Simulation summary

Formula & Case & Method & Remark & Ionisation energy (face with the higher vacuum level) [eV] & Electron affinity (face with the higher vacuum level) [eV] & Theoretical band gap (counting any surface states) [eV] \\
\hline
freestanding Hf0.5Zr0.5O2 membrane with (010) faces and 6 cation layers, derived from the monoclinic P21/c polymorph & planes occupied alternately by Hf and Zr, each termination modified by 1 × (2 N instead of 3 O) in a 27 Å² cell & one-shot HSE06 on r2SCAN+rVV10 orbitals and geometries & not checked against measurements; the k-mesh can miss a band edge & 6.16 & 2.59 & 3.58 \\